GGA-PBEsol gives Nb2W5 (0001) in R-3m (6.4 Å film) a DOS within ~0.2 eV of EF of 1.073 states/eV per atom.
r2SCAN meta-GGA gives TiPd4Al3 (11-20) in R-3m (10.9 Å film) a DOS within ~0.2 eV of EF of 0.568 states/eV per atom.
r2SCAN+SOC predicts that VWGeSi3 (110) in P4mm (6.8 Å film) has a DOS within ~0.2 eV of EF of 0.778 states/eV per atom.
HSE12s gives a (001) surface slab of Mg3PtPd (about 9 Å thick ({110} on the underlying tetragonal axes), with Ag for the outermost Mg) a DOS within ~0.2 eV of EF of 0.260 states/eV per atom.
GGA-PBEsol gives Mg6Ir2Ag (11-20) in P-3m1 (9.1 Å film) a DOS within ~0.2 eV of EF of 0.471 states/eV per atom.
HSE06 hybrid DFT gives a (110) surface slab of La3AuZn2 (about 8 Å thick, with Cu for the outermost Au) a DOS within ~0.2 eV of EF of 0.825 states/eV per atom.
r2SCAN meta-GGA predicts that SrMg2InGe (100) in I4mm (4.5 Å film) has a DOS within ~0.2 eV of EF of 0.533 states/eV per atom.
HSEsol gives TiIrGe (11-20) in P-6m2 (4.2 Å film) a DOS within ~0.2 eV of EF of 0.696 states/eV per atom.